Calculated properties

crystal & space group & system & method & remark & result \\
\hline
(110)-oriented tetragonal Ti$_5$TaCo$_4$ surface & P4/mmm, tetragonal & thickness t = 8.3 Å & r²SCAN & doubtful & work function 4.15 eV \\
Cd2Zn2S3Te & R3m & - & Stillinger-Weber (force field) & - & shear modulus (Hill average) 32.99 GPa; Young's modulus (Hill average) 87.57 GPa; elastic constant C11 146.3 GPa; elastic constant C12 66.27 GPa; elastic constant C13 55.36 GPa; elastic constant C33 119.7 GPa \\
beta-tellurium trioxide & - & substitutional gold impurity at the tellurium site, 12.5% Au substitution & MS-B86bl & - & net spin moment of the cell 0.999 μB; largest spin moment on one atom 0.124 μB \\
monoclinic V$_6$Ga$_2$CN & C2/m, monoclinic & - & SCAN & - & density of states within about 0.4 eV of the Fermi level 0.675 states/eV per atom \\
rhombohedral TiCoPtGa & R3m, rhombohedral & - & PBEsol+DMFT & - & largest lasting moment of a d shell in the paramagnet 1.261 μB; largest instantaneous moment of a d shell 1.668 μB \\
(100)-oriented tetragonal Hf$_2$Ti$_2$BiSb surface & I4mm, tetragonal & thickness t = 5.9 Å & r²SCAN+SOC & - & calculated band gap 0.00 eV \\
rhombohedral Mg$_2$Y$_3$CrS$_8$ & R$\bar{3}$m, rhombohedral & Br$_{S}$ (next to 1 Mg and 3 Y), 1 in every 16 substituted & optB86b-vdW & - & net spin moment of the cell 7 μB; largest spin moment on one atom 3.330 μB \\
Ca2Y4AlGaO2 & I4/mmm & - & GGA-PBEsol & - & volume 20.4 Å³/atom \\
monoclinic Sc$_4$SbS$_2$ & P2$_1$/m, monoclinic & Se$_{S}$, 1 in every 8 substituted & GAM & - & density of states within about 0.4 eV of the Fermi level 0.593 states/eV per atom \\
triclinic MnBi$_2$S$_4$ & P$\bar{1}$, triclinic & Sb$_{Mn}$ (site 2 of 2), 1 in every 4 substituted & r²SCAN+rVV10 & not the ground state; doubtful: the moment doesn't fit the electron count, so bands are partly filled on this k-mesh & net spin moment of the cell 14.89 μB; largest spin moment on one atom 4.473 μB \\
orthorhombic Rb$_2$PdP$_2$ & Cmcm, orthorhombic & P$_{i}^{0}$, 30-atom supercell, referenced to the pure elements & MACE-MPA-0 (machine-learned potential) & - & formation energy 0.19 eV \\
monoclinic CuAg$_3$Bi$_2$O$_6$ & Pc, monoclinic & - & HSE & doubtful & hole mass (harmonic mean over directions) 1.855 m_e \\
HfZr2S3Te3 & P1 & - & r²SCAN+D3(BJ) & - & density of states within about 0.2 eV of the Fermi level 0.104 states/eV per atom \\
monoclinic WAlO$_4$ & C2/m, monoclinic & P$_{O}$ (site 1 of 3), 6.25% P doping & GGA-PBEsol & - & lattice constant a 9.750 Å; lattice constant b 5.698 Å; lattice constant c 4.875 Å; mean distance from the doped site to its 3 nearest neighbours 2.307 Å; change in volume per atom 12.37 % \\
cubic Ca$_3$PBr$_3$ & Pm$\bar{3}$m, cubic & Cu$_{Ca}$, 8.33% Cu doping & DSH & - & calculated gap between filled and empty levels 3.106 eV; net spin moment of the cell 1 μB; largest spin moment on one atom 0.903 μB \\
ScTiCu4Al2 & I41/amd & - & MACE-MPA-0 (machine-learned potential) & - & formation energy -0.37 eV/atom \\
tetragonal Ti$_2$Sn & I4/mmm, tetragonal & - & LDA & - & formation energy -0.40 eV/atom \\
orthorhombic Mo$_8$AlCdGe$_2$C$_4$ & Imm2, orthorhombic & - & SOGGA11 & - & calculated band gap 0.00 eV \\
Au4Cu4Ge & I4/mmm & (001) surface, 3.8 Å film & HSE & doubtful: it includes the strain energy of another functional's geometry & surface energy 1.09 J/m2 \\
VMo2NbSe8 & P-6m2 & - & r²SCAN+D3(BJ) & - & lattice constant a 3.354 Å; lattice constant c 25.61 Å \\
(110)-oriented tetragonal HfPd$_2$Au surface & P4/mmm, tetragonal & thickness t = 7.3 Å & HSE12s & - & calculated band gap 0.00 eV \\
monoclinic CaPb$_2$O$_2$Cl$_2$ & C2/m, monoclinic & - & vdW-DF2 & - & formation energy -2.12 eV/atom \\
rhombohedral ordered Hg$_{0.5}$Zn$_{0.5}$Se$_{0.75}$Te$_{0.25}$ & R3m, rhombohedral & V$_{Zn}^{0}$ (site 1 of 2), calculated in a cell of 32 atoms & vdW-DF2 & - & calculated gap between filled and empty levels 0.000 eV \\
Ca2Cu4Zn3Al & P-4m2 & neutral Zn vacancy (5-fold site), 30-atom cell & WC & - & density of states within about 0.4 eV of the Fermi level 0.437 states/eV per atom \\